Calculated properties

amorphous In-Zn mixed oxide with a molar In-to-Zn ratio of 1:2, O atom (bonded to 3 In; 3.84 Å from the defect) at interstitial H (charge -1; as H on metal; nearest metals Zn at 1.7 Å, Zn at 2.0 Å, In at 2.0 Å, In at 2.8 Å and Zn at 3.3 Å) by HSE06 on r²SCAN geometries (remark: such values missed their lab check; a learned potential made the glass; it may ionize in a larger cell; usually not the lowest form at this charge) -> C_Q(¹⁷O) 5.41 MHz
amorphous In-Ga-Zn oxide (In:Ga:Zn = 5:1:3), O atom (bonded to 3 In and 1 Ga; to 2 In, 1 Ga and 1 Zn without the defect; 2.74 Å from the defect) at interstitial H (charge -1; as a hydroxyl; nearest metals Zn at 2.6 Å, In at 2.6 Å, Ga at 2.6 Å, Zn at 2.6 Å and Ga at 2.7 Å) by r²SCAN (remark: such values missed their lab check; a learned potential made the glass; it may ionize in a larger cell; metals trap two of the electrons, and in HSE06 such forms are almost never as stable as charge +1; includes a lasting rearrangement of the glass) -> C_Q(¹⁷O) 4.06 MHz, quadrupole asymmetry parameter η 0.81
amorphous Ga-Zn mixed oxide with a molar Ga-to-Zn ratio of 1:1, O atom (bonded to 2 Ga and 2 Zn; 2.96 Å from the defect) at an O vacancy holding one H (charge +1; as H on metal; the missing O was bonded to 2 Ga and 1 Zn; nearest metals Ga at 1.8 Å, Zn at 2.0 Å, Ga at 3.1 Å, Ga at 3.5 Å and Zn at 3.6 Å) by r²SCAN (remark: such values missed their lab check; a learned potential made the glass) -> C_Q(¹⁷O) -4.01 MHz, quadrupole asymmetry parameter η 0.26
amorphous In-Ga mixed oxide with a molar In-to-Ga ratio of 1:2, O atom (bonded to 2 In and 1 Ga; 2.92 Å from the defect) at an O vacancy holding one H (charge -1; as H on metal; the missing O was bonded to 3 Ga; nearest metals Ga at 1.6 Å, In at 2.2 Å, Ga at 2.3 Å, Ga at 2.9 Å and Ga at 3.4 Å) by r²SCAN (remark: such values missed their lab check; a learned potential made the glass; metals trap two of the electrons, and in HSE06 such forms are almost never as stable as charge +1) -> C_Q(¹⁷O) -3.88 MHz, quadrupole asymmetry parameter η 0.65
amorphous In-Ga mixed oxide with a molar In-to-Ga ratio of 1:5, O atom (bonded to 1 In and 2 Ga; 3.96 Å from the defect) at an O vacancy holding one H (charge -1; as H on metal; the missing O was bonded to 1 In and 2 Ga; nearest metals Ga at 1.7 Å, In at 1.9 Å, Ga at 2.1 Å, Ga at 3.1 Å and Ga at 3.6 Å) by r²SCAN (remark: such values missed their lab check; a learned potential made the glass; metals trap two of the electrons, and in HSE06 such forms are almost never as stable as charge +1) -> C_Q(¹⁷O) 4.48 MHz, quadrupole asymmetry parameter η 0.27
amorphous In-Ga mixed oxide with a molar In-to-Ga ratio of 2:1, O atom (bonded to 3 In and 1 Ga; 3.23 Å from the defect) at an O vacancy holding two H (charge 0; as two H on metals; the missing O was bonded to 2 In and 1 Ga; nearest metals Ga at 1.9 Å, In at 2.0 Å, In at 2.1 Å, In at 3.4 Å and In at 3.8 Å) by r²SCAN (remark: such values missed their lab check; a learned potential made the glass; the structure isn't a minimum in HSE06; includes a lasting rearrangement of the glass) -> C_Q(¹⁷O) 1.42 MHz, quadrupole asymmetry parameter η 0.42
amorphous Ga-Zn mixed oxide with a molar Ga-to-Zn ratio of 1:2, O atom (bonded to 2 Ga and 2 Zn at 1.86 to 2.40 Å), defect-free, quenched sample 3 by r²SCAN with semicore states (remark: such values missed their lab check; a learned potential made the glass) -> C_Q(¹⁷O) 3.43 MHz
amorphous In-Zn mixed oxide with a molar In-to-Zn ratio of 2:1, O atom (bonded to 3 In; to 3 In and 1 Zn without the defect; 1.89 Å from the defect) at an O vacancy (charge +2; the missing O was bonded to 4 In; nearest metals In at 2.4 Å, In at 2.5 Å, In at 2.5 Å, In at 2.7 Å and Zn at 3.5 Å) by HSE06 on r²SCAN geometries (remark: such values missed their lab check; a learned potential made the glass; the sign means little, as η is near 1) -> C_Q(¹⁷O) -5.17 MHz
amorphous phase of In-Ga-Zn-O with 3:2:1 cation stoichiometry, O atom (bonded to 2 In, 1 Ga and 1 Zn; 3.08 Å from the defect) at an O vacancy (charge +2; the missing O was bonded to 2 In, 1 Ga and 1 Zn; nearest metals In at 2.3 Å, In at 2.3 Å, Ga at 2.3 Å, Zn at 2.4 Å and Ga at 3.6 Å) by LAK on r²SCAN geometries (remark: such values missed their lab check; a learned potential made the glass; includes a lasting rearrangement of the glass) -> C_Q(¹⁷O) -2.87 MHz
amorphous phase of In-Ga-Zn-O with 2:1:3 cation stoichiometry, O atom (bonded to 4 Zn at 1.90 to 1.99 Å), defect-free, quenched sample 7 by LAK on r²SCAN geometries (remark: such values missed their lab check; a learned potential made the glass) -> C_Q(¹⁷O) 1.66 MHz
amorphous Ga-Zn mixed oxide with a molar Ga-to-Zn ratio of 2:1, O atom (bonded to 2 Ga and 1 Zn; 3.22 Å from the defect) at an O vacancy (charge 0; the missing O was bonded to 3 Ga; nearest metals Ga at 1.4 Å, Ga at 1.6 Å, Ga at 2.0 Å, Zn at 3.4 Å and Ga at 3.5 Å) by r²SCAN (remark: such values missed their lab check; a learned potential made the glass) -> C_Q(¹⁷O) -4.81 MHz, quadrupole asymmetry parameter η 0.89
amorphous phase of In-Ga-Zn-O with 1:4:1 cation stoichiometry, O atom (bonded to 1 In and 2 Ga; 2.52 Å from the defect) (the higher in coupling of 2 such) at an O vacancy holding one H (charge -1; as H on metal; the missing O was bonded to 1 In and 2 Ga; nearest metals Ga at 1.8 Å, Ga at 2.0 Å, In at 2.5 Å, Zn at 3.3 Å and Ga at 3.4 Å) by HSE06 on r²SCAN geometries (remark: such values missed their lab check; a learned potential made the glass; it may ionize in a larger cell; metals trap two of the electrons, and in HSE06 such forms are almost never as stable as charge +1) -> C_Q(¹⁷O) 5.11 MHz